Calculated properties

Calculations on a KNO3(11-20)/CaMg2Sb2(0001) stack with r2SCAN+rVV10 with HSE06 band edges yield a valence band discontinuity ΔEv (positive if higher in KNO3) of -4.88 eV and a conduction band discontinuity ΔEc (positive if higher in KNO3) of -1.00 eV.